Calculated properties

| crystal | space group | system | method | result |
|---|---|---|---|---|
| rhombohedral ordered In$_{0.5}$Ga$_{0.5}$S$_{0.5}$Se$_{0.5}$ | R3m, rhombohedral | - | r²SCAN+D4 | effective mass of electrons 0.17 mₑ |
| tetragonal AgK$_2$O$_4$Sb | I$\bar{4}$, tetragonal | -2% biaxial strain in the (001) plane | DD-r²SCANH | calculated band gap E$_g$ 3.8 eV |
| rhombohedral B$_6$MoW$_2$ | R$\bar{3}$m, rhombohedral | - | HSE | mean atomic volume 9 Å³ per atom |
| monoclinic ordered Cd$_{0.25}$Zn$_{0.5}$Hg$_{0.25}$Se$_{0.25}$Te$_{0.75}$ | Cm, monoclinic | +2% biaxial strain in the (001) plane | sX-LDA | calculated band gap E$_g$ 0.9 eV |